Simulation summary

Zr5Se8 (R-3m) / DFT-r2SCAN / density of electronic states g(E) within roughly 0.4 eV on either side of the Fermi level: 0.415 states/eV per atom
Ca5Ir3O12 (P-62m, #189), Hf dopant on an Ir site, substitution level 1/6 / DFT-r2SCAN / density of electronic states g(E) within roughly 0.4 eV on either side of the Fermi level: 0.535 states/eV per atom
PtAg3(100) slab (I4/mmm, #139), 6.1 Å slab / DFT-HSE06 / work function Φ: 4.46 eV
CsLaSTe (R3m), (11-20) surface, 4.5 Å film / DFT-r2SCAN / ionization energy: 4.82 eV
YMnFeSi2 (I-4m2, #119) / DFT-HSE06 / total magnetic moment per atom: 1.07 μB per atom
LaPtGe2 (P21/m, #11) / DFT-PBEsol / density of electronic states g(E) within roughly 0.4 eV on either side of the Fermi level: 0.390 states/eV per atom
HfZrSSe3 (P3m1, #156), neutral interstitial O, 48-atom host supercell / PBEsol0 / calculated widest gap in the density of states around E_F: 1.080 eV / calculated gap between the highest occupied and lowest unoccupied levels: 1.080 eV
Ir4Pb3Ge (Pmm2, #25) / DFT-r2SCAN / volume per atom: 19.9 Å^3/atom
Sc4C2Bi (R-3m), Pb substituting for Bi, 1 in 4 / optB88-vdW (remark: doubtful: it includes the strain energy of another functional's geometry) / substitution energy: 0.10 eV
YScO4 (Cm) / DFT-HSE06 / shortest interatomic distance d_min: 1.437 Å
CsNa2Bi (P-3m1, #164), neutral vacant Na site (11-fold site), 32-atom host supercell, chemical potentials taken from the elemental phases / r2SCAN+SOC (remark: doubtful: it includes the strain energy of another functional's geometry) / E_form: 1.20 eV
CrPd5P (P4/mmm), C substituting for P, 1 in 4 / TASK / density of electronic states g(E) within roughly 0.4 eV on either side of the Fermi level: 0.584 states/eV per atom / spin polarization around the Fermi energy: 60.44 % / total spin moment m_s of the cell: 14.73 μB / largest atomic spin magnetic moment: 3.788 μB
CuIrS2(010) slab (P21/m, #11), 12.5 Å slab / DFT-PBEsol / electron affinity: 5.00 eV
CoTeBr (C2/m), sheet, 1 layer / rVV10 / cleavage energy E_cl: 0.40 J/m²
scheelite-type YVO4 (I41/a), H substituting for O, 6.25% H / DFT-r2SCAN / total spin moment m_s of the cell: 1 μB / largest atomic spin magnetic moment: 0.751 μB
Ti2MoAl5 (P4/mmm, #123), neutral vacant Mo site, 32-atom host supercell / DFT-HSE06 / density of electronic states g(E) within roughly 0.4 eV on either side of the Fermi level: 0.376 states/eV per atom
Sr2Ir(110) slab (Fm-3m, #225), 12.6 Å slab / r2SCAN+D3(BJ)-ATM / density of electronic states g(E) within roughly 0.2 eV on either side of the Fermi level: 0.901 states/eV per atom
NiSnSb(0001) slab (R-3m, #166), 21.1 Å slab / DFT-PBEsol / surface energy per unit area: 0.54 J/m²
Ir3InAl2(110) slab (P4/mmm, #123), 6.3 Å slab / DFT-r2SCAN / mean nearest-neighbour distance: 2.588 Å / slab thickness between the outermost nuclei: 4.854 Å / shortest interatomic distance d_min: 2.496 Å
monoclinic Sr2SiO4, K dopant on a Sr site (8-fold site), substitution level 1/8 / TM / calculated widest gap in the density of states around E_F: 4.132 eV / calculated gap between the highest occupied and lowest unoccupied levels: 0.211 eV
TaIr4Al5 (P4/mmm, #123), Nb dopant on a Ta site, substitution level 1/4 / DFT-r2SCAN / cell length a: 2.956 Å / c-axis lattice parameter: 16.06 Å / average of the 12 shortest interatomic distances from the doping site: 2.883 Å / volume change per atom: 0.044 %
Rb2PdF5 (P4/mmm, #123) / TM / density of electronic states g(E) within roughly 0.4 eV on either side of the Fermi level: 0.076 states/eV per atom
Sr4Zn (I4/mmm, #139), Ga dopant on a Zn site, substitution level 1/5 / DFT-r2SCAN / substitution energy: -0.58 eV
InAl4As3Sb2(010) slab (Cm, #8), 4.2 Å slab / DFT-r2SCAN / ionization energy: 5.56 eV